Calculated properties

crystal & theory & remark & log10 kb (s⁻¹ per site, unit coverages) at 300 °C \\
\hline
decomposition of surface-bound CH₂C to CH₂* and a carbon adatom on Si-terminated C54 TiSi₂ (111) & harmonic transition-state theory on r2SCAN+rVV10//rev-vdW-DF2 & the same calculation in rev-vdW-DF2 missed its lab check on barriers; the surface itself rearranges & 2.3 \\